DFT results

## Ca2NiGe2 [C2/m]
r²SCAN results
density: 4.556 g cm⁻³
mean nearest-neighbour (NN) spacing: 2.662 Å
length of lattice vector a: 10.70 Å
unit cell dimension b: 4.276 Å
c lattice constant: 10.33 Å
angle β between the conventional lattice vectors a and c: 118.7 °

## KBi₂NbSe₆ [C2/m, #12]
GGA-PBEsol results
density: 5.853 g cm⁻³
mean nearest-neighbour (NN) spacing: 2.660 Å
length of lattice vector a: 16.00 Å
unit cell dimension b: 7.004 Å
c lattice constant: 10.99 Å
angle β between the conventional lattice vectors a and c: 109.4 °

## Nb₆Pd₃Au [Amm2, #38]
r²SCAN results
density: 10.48 g cm⁻³
mean nearest-neighbour (NN) spacing: 2.775 Å
length of lattice vector a: 4.701 Å
unit cell dimension b: 4.701 Å
c lattice constant: 15.40 Å
average distance from the Au site to its 14 nearest neighbors: 2.987 Å

## RePt₃O₆ [Cmmm, #65]
r²SCAN results
density: 12.67 g cm⁻³
mean nearest-neighbour (NN) spacing: 2.025 Å
length of lattice vector a: 6.714 Å
unit cell dimension b: 9.834 Å
c lattice constant: 3.445 Å
average distance from the Re site to its 8 nearest neighbors: 2.169 Å

## Ca4Zn2N2BiSb [P4/mmm], P4/mmm order with 0% unlike pairs
r²SCAN results
density: 5.271 g cm⁻³
mean nearest-neighbour (NN) spacing: 2.461 Å

## KSc₂Cl₆ [P-31m, #162]
r²SCAN results
density: 2.202 g cm⁻³
mean nearest-neighbour (NN) spacing: 2.608 Å
length of lattice vector a: 6.462 Å
c lattice constant: 7.125 Å
average distance from the Cl site to its 2 nearest neighbors: 2.544 Å

## Cd4SnSTe4 [R-3m]
r²SCAN results
density: 6.784 g cm⁻³
mean nearest-neighbour (NN) spacing: 2.969 Å
length of lattice vector a: 4.251 Å
c lattice constant: 52.12 Å
average distance from the Cd site to its 6 nearest neighbors: 2.987 Å

## Mg3HgS3Se [Amm2]
GGA-PBEsol results
density: 3.863 g cm⁻³
mean nearest-neighbour (NN) spacing: 2.473 Å
length of lattice vector a: 4.105 Å
unit cell dimension b: 8.171 Å
c lattice constant: 11.50 Å
average distance from the Mg site to its 4 nearest neighbors: 2.483 Å

## InGa3AsSb3 [P3m1]
r²SCAN results
density: 5.491 g cm⁻³
mean nearest-neighbour (NN) spacing: 2.613 Å
length of lattice vector a: 4.319 Å
c lattice constant: 14.31 Å
average distance from the As site to its 4 nearest neighbors: 2.567 Å

## LiAu₅ [P2/m, #10]
GGA-PBEsol results
density: 16.59 g cm⁻³
mean nearest-neighbour (NN) spacing: 2.809 Å
unit cell dimension b: 4.077 Å
c lattice constant: 6.483 Å
angle β between the conventional lattice vectors a and c: 107.4 °
average distance from the Li site to its 12 nearest neighbors: 2.837 Å

## β-cristobalite-type GeO₂ [I-42d, #122]
GGA-PBEsol results
density: 3.594 g cm⁻³
mean nearest-neighbour (NN) spacing: 1.754 Å
length of lattice vector a: 5.078 Å
c lattice constant: 7.498 Å
average distance from the O site to its 2 nearest neighbors: 1.754 Å
observed: GeO2 (phase not stated): density 4.228 g/cm³ (given as specific gravity)

## Pb₂Ca₂SbBiSe [I4mm, #107]
HSE results
density: 6.290 g cm⁻³
mean nearest-neighbour (NN) spacing: 2.937 Å
length of lattice vector a: 4.964 Å
c lattice constant: 19.38 Å
average first-shell bond length around the Pb site: 3.508 Å